Q: What does r2SCAN on r2SCAN+rVV10 geometries give for one Ne atom in ZnSnO₃ glass (remark: not checked against measurements; a learned potential made the glass; in some cells the energy may include a settling of the glass, or a lower site may be missing)?
A: The median over 3 cells of the minimum solution energy (relative to the free gas, negative if bound) is 0.61 eV.

Q: What does PBE0-D3(BJ) on r2SCAN+rVV10 geometries give for one Ar atom in HfAl₂O₅ glass (remark: not checked against measurements; a learned potential made the glass; in some cells counted from a lower form of the glass)?
A: The median over 5 cells of the minimum solution energy (relative to the free gas, negative if bound) is 1.51 eV.

Q: What does PBE0-D3(BJ) on r2SCAN+rVV10 geometries give for one HF molecule in borosilicate glass with an atomic ratio B:Si = 4:15 (modeled as Si₃₀B₈O₇₂) (remark: not checked against measurements; the glass is a bond-switching model)?
A: The median over 5 cells of the minimum solution energy (relative to the free gas, negative if bound) is -0.45 eV.

Task: estimate the rev-vdW-DF2 on r2SCAN+rVV10 geometries result for one triplet O2 molecule in amorphous GeO2 (remark: not checked against measurements; a learned potential made the glass; the search can miss sites where the gas takes an electron or reacts).
Answer: median over 5 cells of the minimum solution energy (relative to the free gas, negative if bound) -0.22 eV

Q: What does r2SCAN on r2SCAN+rVV10 geometries give for one NO molecule in amorphous SiO2 with one OH group to six Si (modelled as Si36O75H6) (remark: not checked against measurements; the glass is a bond-switching model; the search can miss sites where the gas takes an electron or reacts)?
A: The median over 5 cells of the minimum solution energy (relative to the free gas, negative if bound) is -0.14 eV.

Q: What does r2SCAN on r2SCAN+rVV10 geometries give for one He atom in x = 1.75 composition of a-SiOₓ modeled by Si₄₀O₇₀ (remark: not checked against measurements; the glass is a bond-switching model; in some cells a structure isn't fully relaxed)?
A: The median over 5 cells of the minimum solution energy (relative to the free gas, negative if bound) is -0.01 eV.

Q: What does r2SCAN+rVV10 give for one He atom in LaAlO₃ glass (remark: not checked against measurements; a learned potential made the glass; in some cells a lower site may be missing)?
A: The median over 5 cells of the minimum solution energy (relative to the free gas, negative if bound) is 0.17 eV and the solution energy E_sol including ZPE at the lowest-energy site (vs. the free gas, negative = bound, median of 5 cells) is 0.22 eV.

Q: What does PBE0-D3(BJ) on r2SCAN+rVV10 geometries give for one HF molecule in Si-rich a-SiN:H with 13 at.% H (Si₅₂N₅₆H₁₆ model) (remark: not checked against measurements; the glass is a bond-switching model; for the intact gas, which may also react with the glass)?
A: The median over 5 cells of the minimum solution energy (relative to the free gas, negative if bound) is -0.54 eV.

Task: estimate the rev-vdW-DF2 on r2SCAN+rVV10 geometries result for one Ar atom in Hf₂Si₂O₅N₂ glass (remark: not checked against measurements; a learned potential made the glass; in some cells the energy may include a settling of the glass).
Answer: median over 5 cells of the minimum solution energy (relative to the free gas, negative if bound) 0.31 eV

Task: estimate the PBE0-D3(BJ) on r2SCAN+rVV10 geometries result for one triplet O2 molecule in TiO₂ glass (remark: not checked against measurements; a learned potential made the glass; the search can miss sites where the gas takes an electron or reacts).
Answer: median over 5 cells of the minimum solution energy (relative to the free gas, negative if bound) 0.97 eV

Q: What does rev-vdW-DF2 on r2SCAN+rVV10 geometries give for one triplet O2 molecule in TiSi₂O₆ glass (remark: not checked against measurements; a learned potential made the glass; the search can miss sites where the gas takes an electron or reacts)?
A: The median over 5 cells of the minimum solution energy (relative to the free gas, negative if bound) is -0.27 eV.